According to DFT (PBEsol), Sc2Pd3Al3 [P-4m2] ((001) in-plane biaxial strain of +0.75%) has a lattice constant a of 3.944 angstrom, a lattice parameter c of 8.346 angstrom, a density ρ of 6.270 g/cc, a nearest-neighbor distance averaged over all atoms of 2.789 angstrom, a d_min(Sc–first shell) of 2.789 angstrom and a maximum distance from Sc to its first-shell neighbors of 2.908 angstrom.

According to DFT (PBEsol), Sr2PtSeO6 [C2/m] (cell parameters taken from Sr2PtTeO6) has a calculated bandgap energy of 1.78 eV.